DFT results

| Formula | Theory | Remark | Calculated Eg (insulator) [eV] |
|---|---|---|---|
| a-LaO0.91N0.39/4H-SiC interface | dielectric-dependent PBE0 | a learned potential made the glass | 2.80 |
| amorphous MgTiO3 on 4H-SiC | dielectric-dependent PBE0 | a learned potential made the glass | 5.24 |
| amorphous P2Ti2O9 on GaN | dielectric-dependent PBE0 | a learned potential made the glass | 6.04 |
| amorphous Si0.8Al0.2O0.76N0.76 on 4H-SiC | dielectric-dependent PBE0 | a learned potential made the glass | 6.11 |
| a-Al2Ti2O7/4H-SiC interface | dielectric-dependent PBE0 | a learned potential made the glass | 5.57 |
| a-P0.7La0.3O2.2/GaN interface | dielectric-dependent PBE0 | a learned potential made the glass | 8.75 |
| a-AlSmO3/GaN interface | dielectric-dependent PBE0 | a learned potential made the glass; 4f levels left out | 6.23 |
| a-BeTiO3/GaN interface | dielectric-dependent PBE0 | a learned potential made the glass | 5.20 |
| a-BaZrO3/4H-SiC interface | dielectric-dependent PBE0 | a learned potential made the glass | 5.39 |
| a-Si0.5Y0.5O1.5N0.17/4H-SiC interface | dielectric-dependent PBE0 | a learned potential made the glass | 6.51 |
| a-La0.6Si0.4O1.24N0.31/4H-SiC interface | dielectric-dependent PBE0 | a learned potential made the glass | 5.05 |
| a-Y0.6Si0.4O1.24N0.31/4H-SiC interface | dielectric-dependent PBE0 | a learned potential made the glass | 5.49 |
| a-SiO0.8N0.8/4H-SiC interface | dielectric-dependent PBE0 | a learned potential made the glass | 6.43 |
| amorphous Lu0.7Al0.3O0.91N0.39 on 4H-SiC | dielectric-dependent PBE0 | a learned potential made the glass | 4.12 |
| a-Al0.8Nd0.2O0.91N0.39/GaN interface | dielectric-dependent PBE0 | a learned potential made the glass; 4f levels left out | 4.78 |
| a-La0.6Al0.4O0.91N0.39/4H-SiC interface | dielectric-dependent PBE0 | a learned potential made the glass | 3.86 |
| a-Al0.5La0.5O0.91N0.39/GaN interface | dielectric-dependent PBE0 | a learned potential made the glass | 4.23 |
| a-LaO1.09N0.27/GaN interface | dielectric-dependent PBE0 | a learned potential made the glass | 3.21 |
| a-Al0.5Hf0.5O1.07N0.46/GaN interface | dielectric-dependent PBE0 | a learned potential made the glass | 4.77 |
| amorphous P0.8Al0.2O2.3 on GaN | dielectric-dependent PBE0 | a learned potential made the glass | 9.46 |
| a-Al2Hf2O7/GaN interface | dielectric-dependent PBE0 | a learned potential made the glass | 6.64 |
| a-TiZrO4/4H-SiC interface | dielectric-dependent PBE0 | a learned potential made the glass | 5.04 |
| amorphous P0.5Zr0.5O1.37N0.59 on 4H-SiC | dielectric-dependent PBE0 | a learned potential made the glass | 5.40 |
| a-Be2La2O5/GaN interface | dielectric-dependent PBE0 | a learned potential made the glass | 5.90 |